DFT results

Compound, Space group, Case, Theory, Specific surface energy [J/m2]
tantalum nitride Ta₃N₅, "Cmcm, #63", (110) surface, r2SCAN meta-GGA, 1.24
cyclododecasulfur (S), -, (112) surface, r²SCAN+D4, 0.12
BeVS3, C2221, (010) surface, r²SCAN+rVV10, 0.18
Li-Fe-Ga compound LiFe₂Ga₄, "I4/mmm, #139", (101) surface, r2SCAN meta-GGA, 0.89